{"formula": "gas-phase dissociative electron attachment e⁻ + Sb(NMe2)3 → Sb(NMe2)2⁻ + NMe2", "xc": "r²SCAN-D4//ωB97X-D3(BJ)", "remark": "not checked against measurements", "reaction threshold energy from thermochemistry at 0 K [eV]": 1.08}
{"formula": "electron ionization of gaseous WO(OH)2 with neutral loss of WO(OH) to leave OH⁺ and 2 free electrons", "xc": "PBE0-D3(BJ)//ωB97X-D3(BJ)", "remark": "not checked against measurements", "reaction threshold energy from thermochemistry at 0 K [eV]": 18.04}
{"formula": "dissociative electron attachment to gas-phase Si2H3 yielding SiHSiH⁻ + H", "case": "parent molecule: disilenyl radical", "xc": "PBE0-D3(BJ)//ωB97X-D3(BJ)", "remark": "not checked against measurements", "reaction threshold energy from thermochemistry at 0 K [eV]": 1.04}
{"formula": "the gas-phase dissociative ionization e⁻ + RuCl(CO) → Ru(CO)⁺ + Cl + 2 e⁻", "xc": "PBE0-D3(BJ)//ωB97X-D3(BJ)", "remark": "not checked against measurements; a ground state's spin is unsure", "reaction threshold energy from thermochemistry at 0 K [eV]": 11.18}
{"formula": "the gas-phase dissociative ionization e⁻ + nPrCHO → nPr⁺ (rearranged) + HCO + 2 e⁻", "case": "parent molecule: butanal", "xc": "r²SCAN-D4//ωB97X-D3(BJ)", "reaction threshold energy from thermochemistry at 0 K [eV]": 10.52}
{"formula": "Rh(SiH3)(CO)⁻ formation through loss of neutral CO in DEA to gaseous Rh(SiH3)(CO)2", "xc": "B2GP-PLYP-D3(BJ)//ωB97X-D3(BJ)", "remark": "not checked against measurements", "reaction threshold energy from thermochemistry at 0 K [eV]": 0.32}
{"formula": "gas-phase electron-impact dissociative ionization MoOBr + e⁻ → O⁺ + MoBr + 2e⁻", "xc": "PBE0-D3(BJ)//ωB97X-D3(BJ)", "remark": "not checked against measurements", "reaction threshold energy from thermochemistry at 0 K [eV]": 19.73}
{"formula": "e + Rh(CO)3(NO) → CO + Rh(CO)2(NO)+ + 2e (dissociative ionization, gas phase)", "xc": "r²SCAN-D4//ωB97X-D3(BJ)", "remark": "not checked against measurements; the double hybrid and the other functionals disagree", "reaction threshold energy from thermochemistry at 0 K [eV]": 9.64}
{"formula": "gas-phase dissociative ionization e⁻ + Si(nPr)Cl3 → SiCl3 + nPr⁺ (rearranged) + 2 e⁻", "xc": "PBE0-D3(BJ)//ωB97X-D3(BJ)", "remark": "not checked against measurements", "reaction threshold energy from thermochemistry at 0 K [eV]": 10.92}
{"formula": "gas-phase dissociative ionization e⁻ + AlMe2(OiPr) → AlMe(OiPr) + CH3⁺ + 2 e⁻", "xc": "ωB97M-V//ωB97X-D3(BJ)", "remark": "not checked against measurements", "reaction threshold energy from thermochemistry at 0 K [eV]": 13.37}
{"formula": "gas-phase dissociative electron attachment e⁻ + dioxane → C4H7O2⁻ (SMILES [CH]1COCCO1) + H", "case": "parent molecule: 1,4-dioxane", "xc": "ωB97M-V//ωB97X-D3(BJ)", "remark": "not checked against measurements", "reaction threshold energy from thermochemistry at 0 K [eV]": 3.75}
{"formula": "gas-phase DEA channel Sn(OH)2 + e⁻ → Sn(OH) + OH⁻", "xc": "r²SCAN-D4//ωB97X-D3(BJ)", "remark": "not checked against measurements", "reaction threshold energy from thermochemistry at 0 K [eV]": 2.43}
{"formula": "H⁻ production by DEA to gas-phase TaH2 with TaH as the neutral fragment", "xc": "PBE0-D3(BJ)//ωB97X-D3(BJ)", "remark": "not checked against measurements; a ground state's spin is unsure", "reaction threshold energy from thermochemistry at 0 K [eV]": 2.37}
{"formula": "gas-phase dissociative electron attachment e⁻ + Ir(hfac)(C2H4) → Ir(hfac)⁻ + C2H4", "case": "hfac: hexafluoroacetylacetonato", "xc": "PBE0-D3(BJ)//ωB97X-D3(BJ)", "remark": "not checked against measurements", "reaction threshold energy from thermochemistry at 0 K [eV]": 0.79}
{"formula": "gas-phase dissociative ionization e⁻ + GaMe2(CH2tBu) → GaMe2⁺ + CH2tBu + 2 e⁻", "xc": "r²SCAN-D4//ωB97X-D3(BJ)", "remark": "not checked against measurements", "reaction threshold energy from thermochemistry at 0 K [eV]": 8.85}
{"formula": "gas-phase dissociative electron attachment e⁻ + InMe → In⁻ + CH3", "xc": "B2GP-PLYP-D3(BJ)//ωB97X-D3(BJ)", "remark": "not checked against measurements; an atom's spin-orbit lowering may be too small", "reaction threshold energy from thermochemistry at 0 K [eV]": 1.94}